Formula  System  Method  Remark  Result
bare α-Al2O3(1-102)  etch step (*Cl)2(*O)2AlCl → the surface without it + AlCl3(g) (AlCl3 leaving; once the site has reacted with 3 HCl), 1.22 nm² cell  r2SCAN+rVV10  -  highest occupied level of the slab relative to the vacuum level before reaction -7.32 eV; lowest unoccupied level of the slab relative to the vacuum level before reaction -2.49 eV
dimerized Si(100)-(2×1) with one terminal Si-Br bond per dimer atom  etch step (*Si)2(*SiBr)SiBr + H2O(g) + H2O(g) → (*Si)2(*SiBr)Si(OH) + HBr(g) + H2O(g) (H2O replacing Br, with a second H2O as the proton's relay), 1.18 nm² cell  r2SCAN+rVV10  its k-points omit Γ, so the gap may be too wide  highest occupied level of the slab relative to the vacuum level before reaction -5.95 eV; lowest unoccupied level of the slab relative to the vacuum level before reaction -4.47 eV; highest occupied eigenvalue of the reacted slab, referenced to the vacuum level, with no gas-phase products present -5.94 eV; vacuum-referenced energy of the slab's lowest unoccupied state after reaction and desorption of any volatile product -4.47 eV
clean m-ZrO2 (-111) surface  etch step Br2(g) → Br (on 1 O) + Br (on 1 Zr) (Br2 breaking its Br-Br bond), 1.33 nm² cell  r2SCAN+rVV10  -  highest occupied level of the slab relative to the vacuum level before reaction -6.88 eV; lowest unoccupied level of the slab relative to the vacuum level before reaction -2.72 eV; change in the slab's outward dipole per simulation cell on going from the unreacted surface to the saddle point -0.39 e Å
α-cristobalite SiO2(101) with 4.9 OCH3 per nm²  etch step (*O)3Si(OCH3) + HF(g) + H2O(g) → (*O)2SiF(OCH3) + *OH + H2O(g) (HF breaking the Si-O back bond, with H2O as the proton's relay), 1.63 nm² cell  r2SCAN+rVV10  the product has a lower form  highest occupied eigenvalue of the reacted slab, referenced to the vacuum level, with no gas-phase products present -6.63 eV; vacuum-referenced energy of the slab's lowest unoccupied state after reaction and desorption of any volatile product -0.46 eV; change in outward dipole moment per cell after the reaction step and removal of any gaseous product, relative to the surface before the step 0.05 e Å